Calculated properties

Calculations on FeAgS2 [P1] with DFT (r2SCAN) yield a net magnetization of 0.25 μB per atom. With DFT (PBE), we obtain for Na3ScF6 [P21/c] a net magnetization of 0.00 μB per atom. With DFT (PBE), we obtain for PtK2Sb2 [Cmcm] a net magnetization of 0.00 μB per atom. Calculations on RbBe2F5 [P321] with r²SCAN+rVV10 yield a net magnetization of 0.00 μB per atom.